Crystal & Theory & Remark & Result \\
\hline
Al_Ge substitutional defect with 3 Ti, 2 Ge and 1 Si nearest neighbors at site 2 in plane 1 of Si$_{0.5}$Ge$_{0.5}$/a-Ti$_{0.50}$(Si,Ge)0.50 interface sample 10 & HSE06 (VASP, unrelaxed, k points: 2) & - & segregation energy from the bulk -0.47 eV; shift of the electron barrier 0.139 eV \\
Σ17(410) grain boundary in Ir, second form, with S in hole 1 and N for its roomy atom, in a 2-fold cell & PET-MAD (a learned potential, grain ang: 15, relaxed ang: 10) & - & segregation energy per defect -0.85 eV; excess volume 0.763 Å \\
substitutional As on Si site 22, coordinated by 5 Ti and 2 Si, on the film side of the interface between Si and amorphous Ti$_{0.50}$Si$_{0.50}$ (wide sample 6) & DFT (r2SCAN) & - & volume added by the dopant 1.39 Å³; energy left once the dopant is taken out 0.00041 eV; volume change left once the dopant is taken out, in size 0.099 Å³ \\
Si hopping along Si⁰-C(for Si¹⁺)-O at a Si(110)/SiO2 interface, model G (entry 55: Si-Si 2.34 Å, Si-O-Si 150°) at +1.0% strain & PET-MAD (a learned potential, repeats: 2x2x1) & - & formation energy relative to the atom in crystalline Si 2.75 eV \\
Cu Σ5(310) grain boundary with substitutional S at the tight site & r2SCAN (CP2K, on a learned potential's structure, mesh ang: 28, transmission mesh ang: 130) & - & specific resistance 0.795 fΩ m² \\
HF + (H$_3$SiO)$_3$Si-OSiH$_3$ reaction & CCSD(T) at the basis limit & - & barrier 0.874 eV; reaction energy -0.152 eV \\
Si hop via Si1+–Si1+–O at the (110) Si/SiO$_2$ interface (model A, strain ε = -0.1%, entry 61, d_Si–Si = 2.31 Å, θ_Si–O–Si = 150°) & HSE06 (VASP, on relaxed structures) & - & formation energy relative to the atom in crystalline Si 4.46 eV \\
P replacing Si in atomic layer 5 of the interface between amorphous Ti$_{0.50}$(Si,Ge)0.50 and Si$_{0.5}$Ge$_{0.5}$ (site 3, coordinated to 1 Ge and 3 Si, wide sample 3) & DFT (r2SCAN) & - & volume added by the dopant -0.142 Å³; energy left once the dopant is taken out -0.00062 eV; volume change left once the dopant is taken out, in size 0.25 Å³ \\
oxygen on Pt(111), after 1 L of O2 at 350 K & kinetic Monte Carlo on the mean of r2SCAN and BEEF-vdW & a saddle wasn't confirmed & oxygen coverage 0.00 ML \\
oxygen on Pd(111) at +4% strain & r2SCAN (our DFT code, four layers) & - & O adsorption energy at 1/4 ML -1.71 eV; upright O vibration at 1/4 ML 409 cm⁻¹ \\
B migration in charge state +1 along the Si⁰–Si²⁺–O path at the Si(001)/SiO$_2$ interface (model A, entry 12, Si–Si bond length 2.33 Å, Si–O–Si bond angle 138°) & hybrid DFT (HSE06) & - & energy change in the hop -0.500 eV \\
oxygen on Al_ML/Ir/Rh(111) & RPA (VASP) & - & O adsorption energy from 1/2 to 1 ML -5.04 eV \\
a Σ3 twist (110) grain boundary in Cu with C in hole 2 & LDA (SIESTA, on a learned potential's structure, single-ζ) & - & specific resistance 0.502 fΩ m² \\
Σ3(112) grain boundary in W with H at interstitial site 3 and substitutional P at the tight site & DFT (r2SCAN) & - & segregation energy per defect -0.54 eV; boundary energy -0.57 J/m²; excess volume 1.16 Å; specific resistance 1.453 fΩ m² \\
Ga_Si at the a-Ni$_{0.50}$Si$_{0.50}$/Si contact (plane 3, site 3, 4 Si neighbours, sample 4) & r2SCAN (our DFT code, unrelaxed) & - & segregation energy from the bulk -0.15 eV; shift of the electron barrier 0.377 eV \\
atomic oxygen on a -4.5% strained Co(0001) surface & r2SCAN (VASP) & - & O adsorption energy at 1/4 ML -2.57 eV; O adsorption energy from 1/4 to 1/2 ML -1.34 eV \\
a-Ti$_{0.50}$(Si,Ge)0.50/Si$_{0.5}$Ge$_{0.5}$ interface with B replacing Ge at site 1 of the amorphous film (5 Ti and 1 Ge neighbours, sample 13) & HSE06 + spin-orbit coupling & - & segregation energy from the bulk -0.25 eV; shift of the electron barrier 0.150 eV \\
(10$\bar{1}$1) boundary between ruthenium grains with interstitial oxygen impurities in cavities 1 and 2 & HSE06 (our DFT code, on a learned potential's structure, coarse mesh) & - & segregation energy per defect -1.80 eV; boundary energy -3.81 J/m² \\
O/W(110) system after a total O$_2$ exposure of 3 L at T = 350 K & r2SCAN (VASP) & - & adsorption energy of the last O atoms -4.31 eV; mean O adsorption energy -4.26 eV \\
B in a void of the film (site 1, with 1 Ti and 6 Si as neighbours) at a contact of amorphous Ti0.50Si0.50 on Si, sample 17 & HSE06 + spin-orbit coupling & - & segregation energy from the bulk -0.3 eV; shift of the electron barrier 0.204 eV \\
a Σ5(310) grain boundary in Mo with S for its roomy atom & r2SCAN (VASP, on a learned potential's structure, cutoff ev: 450, mesh ang: 32, semicore: True) & - & segregation energy per defect -2.43 eV \\
adsorbed oxygen on a single-layer Al skin on Ta(110) & the mean of r2SCAN and BEEF-vdW & - & O adsorption energy at 1/4 ML -4.42 eV; upright O vibration at 1/4 ML 338 cm⁻¹; energy of swapping the top two layers under oxygen 0.45 eV/atom \\
O adsorbed on monolayer Pd on Ru(0001) after exposure to 10 L of O$_2$ at 450 K & the mean of r2SCAN and BEEF-vdW & - & adsorption energy of the last O atoms -0.77 eV; mean O adsorption energy -0.76 eV \\
O* on Al_ML/Mo/Al(111) & r2SCAN (VASP, free layers: 3, k points: 16, layers: 7) & - & O adsorption energy at 1/4 ML -4.35 eV; O adsorption energy from 1/4 to 1/2 ML -4.60 eV; O adsorption energy from 1/2 to 1 ML -5.42 eV \\